r²SCAN+rVV10 predicts that tetrakis(dimethylamido)molybdenum adsorbed on a full inhibitor layer of acetylacetone (enol) (bound by Hacac + OH* → C5H7O2* + H2O; 3.6 per nm²), less one molecule per cell, on amorphous Al$_{2}$O$_{3}$ film surface with an areal OH density of 7.2/nm² (slab cell with a surface area of 1.11 nm²) (remark: one patch of a glass that a learned potential made; the slab has a lower form) has a shortest Mo–H distance between the molecule and an inhibitor (Mo in the molecule, H in the inhibitor) of 3.11 angstrom, a precursor Mo height relative to the top of the undisturbed layer (highest heavy atom) of 1.1 angstrom and an adsorbate net charge from Bader analysis of 0.02 e.
r²SCAN+rVV10 gives MoOCl4 adsorbed on a full inhibitor layer of butylphosphonic acid (bound by BuPO3H2 → PC4H10O3* + ½ H2; 5.6 per nm²), less one molecule per cell, on bare TiN(100) surface (slab cell with a surface area of 1.78 nm²) (remark: the adsorbed precursor is ionized, so this holds only at about one per cell) a shortest Mo–H distance between the molecule and an inhibitor (Mo in the molecule, H in the inhibitor) of 2.92 angstrom, a precursor Mo height relative to the top of the undisturbed layer (highest heavy atom) of 0.1 angstrom and an adsorbate net charge from Bader analysis of -0.87 e.
r²SCAN+rVV10 gives MoO2Cl2 adsorbed on a full inhibitor layer of pivalic acid (bound by tBuCOOH → C5H9O* + O* + ½ H2; 2.6 per nm²) on clean Mo(110) (slab cell with a surface area of 1.54 nm²) (remark: it binds more strongly between the inhibitors) a shortest Mo–H distance between the molecule and an inhibitor (Mo in the molecule, H in the inhibitor) of 2.97 angstrom, a precursor Mo height relative to the top of the undisturbed layer (highest heavy atom) of 1.9 angstrom and an adsorbate net charge from Bader analysis of -0.23 e.
r²SCAN+rVV10 gives MoCl5 adsorbed on a full inhibitor layer of butylphosphonic acid (bound by BuPO3H2 + OH* → PC4H10O3* + H2O; 4.5 per nm²), less one molecule per cell, on hydroxylated monoclinic ZrO$_{2}$ (-111) surface with a bridging OH density of 4.5 nm⁻² (slab cell with a surface area of 1.33 nm²) (remark: the reference layer relaxed to a lower form) a shortest Mo–H distance between the molecule and an inhibitor (Mo in the molecule, H in the inhibitor) of 2.92 angstrom, a precursor Mo height relative to the top of the undisturbed layer (highest heavy atom) of -0.2 angstrom and an adsorbate net charge from Bader analysis of -0.01 e.
r²SCAN+rVV10 gives MoO2Cl2 adsorbed on a full inhibitor layer of hexamethyldisilazane (bound by SiMe3(NHSiMe3) + H* → SiC3H9* + SiC3H11N; 2.8 per nm²) on amorphous SiO$_{2}$ film surface with an areal OH density of 4.1/nm² (slab cell with a surface area of 1.45 nm²) (remark: one patch of a glass that a learned potential made; the slab has a lower form) a shortest Mo–H distance between the molecule and an inhibitor (Mo in the molecule, H in the inhibitor) of 3.13 angstrom, a precursor Mo height relative to the top of the undisturbed layer (highest heavy atom) of 0.6 angstrom and an adsorbate net charge from Bader analysis of -0.01 e.
r²SCAN+rVV10 predicts that MoOCl4 adsorbed on a full inhibitor layer of acetylacetone (enol) (bound by Hacac → C5H7O2* + ½ H2; 2.7 per nm²) on clean W(110) (slab cell with a surface area of 1.48 nm²) (remark: the adsorbed precursor is ionized, so this holds only at about one per cell) has a shortest Mo–H distance between the molecule and an inhibitor (Mo in the molecule, H in the inhibitor) of 2.52 angstrom, a precursor Mo height relative to the top of the undisturbed layer (highest heavy atom) of 2.8 angstrom and an adsorbate net charge from Bader analysis of -0.85 e.
r²SCAN+rVV10 gives MoCl5 adsorbed on a full inhibitor layer of ethanol (bound by EtOH + OH* → C2H5O* + H2O; 5.6 per nm²) on Cu2O(100) with 5.6 bridging OH per nm² (a model of copper's native oxide) (1.43 nm² cell) (remark: the adsorbed precursor is ionized, so this holds only at about one per cell) a shortest Mo–H distance between the molecule and an inhibitor (Mo in the molecule, H in the inhibitor) of 2.84 angstrom, a precursor Mo height relative to the top of the undisturbed layer (highest heavy atom) of 3.1 angstrom and an adsorbate net charge from Bader analysis of -0.61 e.
r²SCAN+rVV10 predicts that MoO2Cl2 adsorbed on a full inhibitor layer of acetic acid (bound by AcOH → C2H3O2* + ½ H2; 6.8 per nm²) on clean Co(0001) (slab cell with a surface area of 1.47 nm²) (remark: the adsorbed precursor is ionized, so this holds only at about one per cell) has a shortest Mo–H distance between the molecule and an inhibitor (Mo in the molecule, H in the inhibitor) of 3.09 angstrom, a precursor Mo height relative to the top of the undisturbed layer (highest heavy atom) of 3.0 angstrom and an adsorbate net charge from Bader analysis of -0.48 e.